First-principles data

At the PBE+D3(BJ) level, a sheet of HfSeTe (space group P3m1) (3 layers) (remark: doubtful) shows a work function of 4.85 eV. According to DFT-PBE, a (11-20)-oriented rhombohedral RhCo surface (space group R-3m) (5.2 Å film) has a work function of 4.17 eV. At the DFT (LDA) level, a (001)-oriented orthorhombic HfGe2 surface (space group Cmcm) (7.4 Å film) shows a work function of 4.45 eV. At the RPBE level, the (010) surface of WMoSi4 (space group Cmmm) (11.7 Å film) shows a work function of 4.37 eV. At the DFT-PBE level, an antimony-on-tin substitution (SbSn) in a sheet of TiSn2S6 (1 in 6) shows a work function of 6.04 eV. At the rev-vdW-DF2 level, the (11-20) surface of Ti3AlN4 (space group P3m1) (4.8 Å film) shows a work function of 3.58 eV. At the DFT-r2SCAN level, the (100) surface of ZrTaIr2Si2 (space group Pmn21) (3.9 Å film) shows a work function of 4.15 eV. At the DFT-r2SCAN level, a (101)-oriented tetragonal RuNiSi4 surface (space group P4/mmm) (12.7 Å film) shows a work function of 5.15 eV. According to DFT-PBE, a (110)-oriented monoclinic Ni3Se4 surface (6.9 Å film) has a work function of 4.99 eV. At the DFT-PBEsol level, a (10-10)-oriented trigonal VMoN2 surface (space group P-3m1) (4.8 Å film) shows a work function of 4.65 eV. According to DFT-r2SCAN, a (100)-oriented film of IrSi (about 8 Å thick, with C for the outermost Si) has a work function of 5.25 eV. According to vdW-DF-C09, a (110)-oriented tetragonal Mn2PdNi surface (space group P4/mmm) (8.1 Å film) has a work function of 4.40 eV.